1. Cs2NaRhCl6 (Fm-3m): r2SCAN+rVV10 density of states effective mass for electrons 1.7 m_e, effective conduction band density of states (300 K) 5.6e+19 per cm³, energy separation to the next conduction band 0.63 eV, hole effective mass 4.8 m_e, valence band DOS mass 16 m_e, effective valence band density of states (300 K) 1.6e+21 per cm³